Simulation summary

According to PBE, a neutral Sb-on-As antisite (site 1 of 2) in Ga4PAs2Sb (Pm) (under -2.4% of biaxial strain in the (001) plane (on the ordered crystal's own axes), 32-atom cell, from the pure elements) has a defect formation energy of 0.6 eV. At the r2SCAN level, the neutral aluminum vacancy in cubic Laves phase LuAl2 (Fd-3m, No. 227) (24-atom host supercell, Al-rich regime) shows a defect formation energy of 2.2 eV. According to TPSS, the neutral vanadium vacancy (site 2 of 3) in TaVN2 (P3, No. 143) (36-atom supercell, elemental reference states) (remark: doubtful: it includes the strain energy of another functional's geometry) has a defect formation energy of 5.2 eV. At the r2SCAN level, a neutral Cu vacancy in AgCuAl2 (P2/m) (32-atom cell, from the pure elements) shows a defect formation energy of 0.7 eV.